Calculated properties

YPdGa intermetallic (Pnma), wavelength: 633, thickness: 10 by PBE, for the best-conducting or the mean polarisation → energy of the lowest plasmon for the best-conducting or the mean polarisation 12.90 eV
SrPtIn<sub>2</sub> intermetallic (Cmcm) by r2SCAN, for the best-conducting or the mean polarisation → energy of the lowest plasmon for the best-conducting or the mean polarisation 11.67 eV
ScTiN<sub>2</sub> (scandium titanium nitride) (I4<sub>1</sub>/amd), wavelength: 555, thickness: 200 by PBEsol, for the best-conducting or the mean polarisation (remark: above a zero of ε1 at 1.92 eV that is too damped to count) → energy of the lowest plasmon for the best-conducting or the mean polarisation 13.23 eV
PdBr<sub>2</sub>F (Immm) by r2SCAN+rVV10, for the best-conducting or the mean polarisation → energy of the lowest plasmon for the best-conducting or the mean polarisation 3.37 eV
LiPbSb<sub>2</sub> (lithium lead antimonide) (P-3m1) by r2SCAN, for the best-conducting or the mean polarisation → energy of the lowest plasmon for the best-conducting or the mean polarisation 4.87 eV
LiCuAl (P63/mmc) by r2SCAN, for the best-conducting or the mean polarisation → energy of the lowest plasmon for the best-conducting or the mean polarisation 14.12 eV
CuZnGe (copper zinc germanide) (F-43m), wavelength: 633, thickness: 10 by PBEsol, for the best-conducting or the mean polarisation (remark: above a zero of ε1 at 1.95 eV that is too damped to count) → energy of the lowest plasmon for the best-conducting or the mean polarisation 15.49 eV
L21 InNi<sub>2</sub>Sc by r2SCAN, for the best-conducting or the mean polarisation → energy of the lowest plasmon for the best-conducting or the mean polarisation 13.50 eV